compound; symmetry; theory; result
Zr2PdSb; P21/m; r²SCAN; "real permittivity ε′ at 633 nm 4.6; imaginary part of the dielectric constant at a wavelength of 633 nm 15"
La2Ir3CuGa4; P-4m2; r²SCAN; "La 5d contribution to N(E_F) in states per eV per La atom 0.80; La 4f contribution to N(E_F) in states per eV per La atom 0.11; Ir 5d contribution to N(E_F) in states per eV per Ir atom 0.62; Cu 3d contribution to N(E_F) in states per eV per Cu atom 0.17; Ga 4s contribution to N(E_F) in states per eV per Ga atom 0.067; Ga 4p contribution to N(E_F) in states per eV per Ga atom 0.53"